Calculated properties

We ran a mean-field microkinetic model on optB88-vdW//rev-vdW-DF2 (worse than guessing on published processes) on thermal ALD of Ni on Ni(111) using Ni(EtCp)2 followed by CH₃CH₂OH (doses: 10 Pa for 2 s then 100 Pa for 10 s, with 5 s purges) (remark: this model missed its lab check; the model has no sink for the precursor's carbon, so any that stays limits growth; no growth of Ni, with solid C favoured; that may be false, as this functional puts deposition too far uphill) and found that its net per-cycle Ni growth at 100 °C is 0.00 atoms/nm², its net per-cycle Ni growth at 200 °C is 0.00 atoms/nm², its net per-cycle Ni growth at 300 °C is 0.00 atoms/nm² and its net per-cycle Ni growth at 400 °C is 0.00 atoms/nm².